Calculated properties

Crystal & System & Theory & Net spin on the atom (in its Voronoi cell) [electrons] \\
\hline
4H-silicon carbide & $\mathrm{C_{Si}}$–$\mathrm{Ti_{Si}}$ complex, 4H polytype, charge -1, spin 1/2, on the quasi-cubic site of Si and the quasi-cubic site of Si, about C1 symmetry, nucleus: Si with 4 C at 1.84 to 1.91 Å, 3.01 Å from the atom with the most spin & PBEsol on HSE06 geometries & 0.015 \\